Simulation summary

FeNbI₄F₂ [C2/m] by r²SCAN → ρ 4.82 g cm⁻³, energy relative to the most stable decomposition products 36 meV per atom, cohesive energy (E_coh) 3.56 eV/atom
PbSbO₂I [Cmcm] by r2SCAN+rVV10 → ρ 7.49 g cm⁻³, energy relative to the most stable decomposition products -43 meV per atom, cohesive energy (E_coh) 3.87 eV/atom
VNiB₂ [Pnma] by r²SCAN → ρ 6.37 g cm⁻³, energy relative to the most stable decomposition products 81 meV per atom, cohesive energy (E_coh) 5.98 eV/atom, density of states at the Fermi level 0.38 per eV per atom
CuCrF₆ [P312] by r2SCAN+U → ρ 4.53 g cm⁻³, energy relative to the most stable decomposition products 28 meV per atom
YMO [P2₁/m] by r2SCAN+U → ρ 5.68 g cm⁻³, energy relative to the most stable decomposition products 49 meV per atom [observed: YMnO3 (hexagonal, P63cm): density = 5.14 g/cm³ (single crystal)]
EuPt4Cu [P-6m2] by r²SCAN → ρ 15.41 g cm⁻³, energy relative to the most stable decomposition products 13 meV per atom, cohesive energy (E_coh) 5.43 eV/atom, density of states at the Fermi level 1.17 per eV per atom
LaAuAl2Ge [I4mm] by GGA-PBE → ρ 7.35 g cm⁻³, energy relative to the most stable decomposition products -31 meV per atom, cohesive energy (E_coh) 4.26 eV/atom, density of states at the Fermi level 0.44 per eV per atom
Ti₃PdPt₂Sn₃ [P3m1] by r²SCAN → ρ 9.34 g cm⁻³, energy relative to the most stable decomposition products 0 meV per atom, cohesive energy (E_coh) 5.20 eV/atom
AgTiVSe₄ [P2/m] by r2SCAN+rVV10 → ρ 5.84 g cm⁻³, energy relative to the most stable decomposition products 37 meV per atom, cohesive energy (E_coh) 4.31 eV/atom, density of states at the Fermi level 0.21 per eV per atom
Eu2GaGe3 [P-3m1] by r²SCAN → ρ 6.98 g cm⁻³, energy relative to the most stable decomposition products 1 meV per atom, cohesive energy (E_coh) 3.80 eV/atom, density of states at the Fermi level 0.42 per eV per atom
AgFeCl5 [C2/m] by r2SCAN+rVV10 → ρ 2.76 g cm⁻³, energy relative to the most stable decomposition products 42 meV per atom, cohesive energy (E_coh) 2.95 eV/atom
PoTe₂ [P3̄m1] by r2SCAN+rVV10 → ρ 7.28 g cm⁻³, energy relative to the most stable decomposition products -12 meV per atom, cohesive energy (E_coh) 2.48 eV/atom
LAH [P3₁21] by r²SCAN → ρ 0.81 g cm⁻³, energy relative to the most stable decomposition products 39 meV per atom, cohesive energy (E_coh) 2.61 eV/atom [observed: LiAlH4 (P21/c): density = 917 kg/m³ (298 K), cohesive energy = 1472.7 kJ/mol (298 K)]
ordered Ba₀.₅Sr₀.₅Ir₂Ge₂ [P4/mmm], without spin polarization by r²SCAN → ρ 10.58 g cm⁻³, cohesive energy (E_coh) 5.49 eV/atom, density of states at the Fermi level 0.23 per eV per atom
Ra2HfO4 [I4/mmm] by r²SCAN → ρ 9.33 g cm⁻³, energy relative to the most stable decomposition products -14 meV per atom, cohesive energy (E_coh) 6.25 eV/atom
Cs₄Ag₂F₁₃ [Cmmm] by r²SCAN → ρ 4.40 g cm⁻³, cohesive energy (E_coh) 2.94 eV/atom
Lu₂Pt₂Sn [P4₂/mnm] by r²SCAN → ρ 13.72 g cm⁻³, energy relative to the most stable decomposition products 37 meV per atom, cohesive energy (E_coh) 5.85 eV/atom, density of states at the Fermi level 0.42 per eV per atom
NaCl-type terbium arsenide by r2SCAN+rVV10 → ρ 7.91 g cm⁻³, energy relative to the most stable decomposition products -293 meV per atom, density of states at the Fermi level 0.09 per eV per atom
AgTaB₂O₆ [Pmn2₁] by r²SCAN → ρ 5.05 g cm⁻³, energy relative to the most stable decomposition products 46 meV per atom, cohesive energy (E_coh) 6.41 eV/atom
caesium germanium bromide [R3m] by vdW-DF-cx → ρ 2.28 g cm⁻³, energy relative to the most stable decomposition products 167 meV per atom
LaCoC [P42/mmc] by GGA-PBEsol → ρ 6.97 g cm⁻³, density of states at the Fermi level 0.65 per eV per atom
Na₂Fe₅O₈ [P2/m] by r²SCAN → ρ 4.77 g cm⁻³, cohesive energy (E_coh) 4.84 eV/atom, density of states at the Fermi level 0.142 per eV per atom
KNaSnSb₂ [I4̄m2] by HSEsol → ρ 4.42 g cm⁻³, energy relative to the most stable decomposition products 64 meV per atom
Y2Hf5O13 [C2] by GGA-PBE → ρ 8.65 g cm⁻³, cohesive energy (E_coh) 7.51 eV/atom